Calculated properties

harmonic transition-state theory on rev-vdW-DF2 gives Pt(CH3)(a) → Pt(CH2)(a) + H(a) on the Pt(111) facet (remark: this method missed its lab check on barriers; the barrier may be too low, as DFT didn't follow the whole path) a log10 of the forward rate coefficient in s⁻¹ at 200 °C of 4.7, a log10 of the forward rate coefficient in s⁻¹ at 300 °C of 6.0, a log10 of the forward rate coefficient in s⁻¹ at 400 °C of 6.9 and a common logarithm of the rate constant of the back reaction in s⁻¹ per site, at 300 °C and unit coverages of 6.4.

optB88-vdW//rev-vdW-DF2 gives NiCl2 on Si-terminated NiSi2(111) with a preadsorbed N(CH3)2 density of 3.5 × 10¹⁴ cm⁻² (A = 1.15 nm²) (remark: the same calculation in rev-vdW-DF2 missed its lab check on clean surfaces; it may split as it lands) an adsorption energy ΔE_ads (exothermic negative) of -2.86 eV and a coverage-induced change in adsorption energy from the clean surface (positive if weaker) of 0.32 eV.

optB88-vdW//rev-vdW-DF2 predicts that the reaction Ir(CH2CHCHCH2)(Cp)* + O* → Ir(CH2CHCHCH2)* + cyclo[CH(O)CHCHCHCH]* on Ir(100) (remark: the same calculation in rev-vdW-DF2 missed its lab check; the path may rise further; only an estimate, as no saddle converged) has an activation energy Ea (reference: reactants adsorbed separately) of 0.33 eV.

HSE06 ΔSCF on r²SCAN+rVV10 geometries predicts that an N atom (in C2H8NSi; bonded to H, C and Si; accepting an H bond from O) of the adsorbed product of the step O-SiH2(NEt2)* → O-SiH2(NHEt)* + CH2=CH2 (earlier: SiH2(NEt2)2 binds at O-H and loses NEt2 as HNEt2) on amorphous SiO2 with a surface OH density of 4.1 nm⁻² (adsorbed at a surface density of 0.69 × 10¹⁴ per cm²) (remark: its lab check passed, but had no case like this; one small patch, and a learned potential made the glass; the surface is metastable, as it has a lower form; the product may have lower forms) has a N 1s BE (vs. E_vac of the adsorbate-free surface, one-point calibration to experiment) of 404.52 eV.

rev-vdW-DF2//r²SCAN+rVV10 gives MgO(111) after fluorination, with 13.1 bridging F/nm², plus 2.2 HF/nm² adsorbed (cell area 0.92 nm²) a shift of the vacuum level from the unmodified surface, relative to the potential deep in the slab of 0.57 eV.

harmonic transition-state theory on RPBE//rev-vdW-DF2 gives the reaction ScBr* + H* → Sc* + HBr* on Sc/Si-terminated ScSi(010) (axes c < a < b) (remark: the path's real top is probably higher; only an estimate, as no saddle converged) a common logarithm of the rate constant of the back reaction in s⁻¹ per site, at 300 °C and unit coverages of 12.9.

binary-encounter-Bethe (BEB) theory on G0W0 levels//ωB97X-D3(BJ) gives gaseous GaH2(SiMe3) (name: dihydrido(trimethylsilyl)gallium) (remark: this method missed its lab check) a maximum total electron ionization cross section σ_max of 17.6 Å².

DFT-r2SCAN predicts that a Si-site vacancy with 4 H atoms added, near the interface of SiO2 on (001) Si (model 2) (2.7 Å deep in Si, measured from interface 1) (remark: one site in one model; includes a wider rearrangement of the stack; not checked against measurements) has an E(products) − E(reactants) for passivation by atom exchange with molecular H2, with εF at silicon midgap of -1.76 eV.

RPBE predicts that a Si dangling bond back-bonded to three Si atoms near the HfSiO4/Si(001) interface (0.6 Å into the Si from interface 1, the upper (001) face of Si against HfSiO4, total charge 0, reaction: Si• + H2S → Si-SH + H) (remark: one path at one site in one model; a route with other bond changes is lower; the released atom ends up bonded, not free; an end point may not be fully relaxed; more than one step, with one saddle converged; not checked against measurements) has a ΔETS vs. DB⁰ + H2S(g) of 1.84 eV.

DFT-HSE06 predicts that a substitutional Hg impurity at the Ga site (Hg(Ga)) in zinc-blende gallium monophosphide in F-43m (charge 0, spin 1/2, about Cs symmetry, nucleus: P with 4 Ga at 2.36 Å, 7.84 Å from the atom with the most spin, mean of 2 alike) (remark: probably depends on the cell's size; sensitive to the k-mesh) has a N↑ − N↓ in the atom's Voronoi cell of 0.022 electrons, a spin-up minus spin-down s occupation in the atom's PAW sphere of 0.001 electrons and an atomic p spin population ρp (PAW sphere) of 0.014 electrons.

DFT-r2SCAN predicts that a Ga atom (bonded to 4 O; 3.19 Å from the defect) at an O vacancy (charge 0; the missing O was bonded to 3 Ga; nearest metals Ga at 1.6 Å, Ga at 1.7 Å, Ga at 2.3 Å, Ga at 3.2 Å and Ga at 3.3 Å) in amorphous Ga-Zn oxide (Ga:Zn = 5:1) (remark: such values missed their lab check; a learned potential made the glass; includes a lasting rearrangement of the glass) has a NQCC C_Q for Ga-71 of -12.1 MHz and an EFG tensor asymmetry of 0.42.

DFT-HSE06 gives a Sn–Mn defect pair (Sn(Ga)–Mn(Ga)) in hexagonal gallium mononitride (charge 0, spin 5/2, about C1 symmetry, nucleus: Ga with 4 N at 1.91 to 1.96 Å, 3.19 Å from the atom with the most spin) (remark: the isotropic part lacks core polarization) a Fermi contact term for ⁶⁹Ga of 8.61 MHz and a b(⁶⁹Ga) (axial hf term, A∥ = a + 2b) of 0.62 MHz.

RPBE//r²SCAN+rVV10 predicts that the reaction O-H* + Zr(NEtMe)4 → O-Zr(NEtMe)3* + HNEtMe (first ligand exchange) on amorphous Ta2O5 with a surface OH concentration of 4.7 per nm² (surface supercell of 1.27 nm²) (remark: r2SCAN+rVV10 missed its lab check on barriers; no saddle was found; one patch of a glass that a learned potential made; the path ends above the lowest product, and the step's own rise may be far lower) has a maximum uphill energy along the full pathway through desorption, from any state to any later one of 0.00 eV.

rev-vdW-DF2 gives a bilayer of BiTeI (Te-Bi-I from the bottom) in AbC AcB stacking (stacking listed bottom to top, anions in uppercase) (remark: not checked against measurements) an absolute VBM position (referenced to the vacuum above) of -6.069 eV and an E_CBM w.r.t. the vacuum above the top surface of -4.873 eV.

HSE06 at r²SCAN's lattice predicts that Si on Ga's site next to Ti on Ga's site in β-Ga2O3 in C2/m (charge +1, at a 4-fold site of Ga and a 6-fold site of Ga, Cs symmetry, local vibrational mode: the 3rd highest of 4) (remark: its lab check passed, but had no case like this) has a harm. freq. of 869 cm⁻¹.

DFT-HSE06 gives a substitutional Sb impurity at the N site (Sb(N)) in wurtzite aluminium nitride in P63mc (charge +3, spin 3/2, about C3v symmetry, nucleus: Al with 3 N at 1.82 to 1.83 Å and 1 Sb at 2.55 Å, 2.55 Å from the atom with the most spin, mean of 3 alike) (remark: the ground state is unsure) a ²⁷Al CQ of 22.4 MHz, an asymmetry parameter of the electric-field-gradient (EFG) tensor of 0.01, a N↑ − N↓ in the atom's Voronoi cell of 0.120 electrons, a spin-up minus spin-down s occupation in the atom's PAW sphere of -0.001 electrons, an atomic p spin population ρp (PAW sphere) of 0.022 electrons and an atomic d spin population ρd (PAW sphere) of 0.018 electrons.